DFT results

| Compound | Case | Method | Remark | Result |
|---|---|---|---|---|
| α-cristobalite SiO2(101) with 4.9 single silanols per nm² | C atom (in C7H12NZr; bonded to 3 H and N; one of 2 alike) of the adsorbed product of the step O-Zr(C5H5)(NMe2)2* → O-ZrH(C5H5)(NMe2)* + MeN=CH2 (earlier: ZrCp(NMe2)3 binds at O-H and loses NMe2 as HNMe2), coverage 0.61 per nm² | r2SCAN on r2SCAN+rVV10 geometries | the product may have lower forms | net Bader charge of the carbon atom in the ground state 0.36 e; Bader charge of C with the core hole (hole charge included) -0.79 e; adsorbate Bader electron gain in the core-hole state (overstates charge transfer) 0.09; peak-to-peak variation of the initial-state carbon 1s shift among like atoms 0.24 eV |
| Ru(0001), with a quarter layer of O in hcp hollows (2×2) | C atom (in C7H9; bonded to H and 2 C, and to Ru of the surface; C-C 1.46 Å, C-surface Ru 2.15 Å) of the adsorbed product of the step Ru(EtCp)2 → Ru(EtCp)* + EtCp*, coverage 0.99 per nm² | r2SCAN on r2SCAN+rVV10 geometries | the product may have lower forms | net Bader charge of the carbon atom in the ground state -0.09 e; Bader charge of C with the core hole (hole charge included) -1.15 e; adsorbate Bader electron gain in the core-hole state (overstates charge transfer) 0.90 |
| bare Mo(110) slab | C atom (bonded to H and 2 C, and to Mo of the surface; C-C 1.43 to 1.46 Å, C-surface Mo 2.25 Å; one of 2 alike) of intact adsorbed benzotriazole, coverage 0.89 per nm² | r2SCAN on r2SCAN+rVV10 geometries | - | net Bader charge of the carbon atom in the ground state -0.14 e; Bader charge of C with the core hole (hole charge included) -1.28 e; adsorbate Bader electron gain in the core-hole state (overstates charge transfer) 0.86; peak-to-peak variation of the initial-state carbon 1s shift among like atoms 0.19 eV |